Q: What does HSE06 give for Na<sub>4</sub>Li<sub>5</sub>Mg<sub>6</sub>GaSb<sub>8</sub>O<sub>32</sub> (I-4, no. 82)?
A: The calculated energy band gap is 4.19 eV.

Task: estimate the HSE06 result for SrB<sub>2</sub>C<sub>2</sub> (I4/mcm, no. 140).
Answer: average volume per atom 11.8 Å³ per atom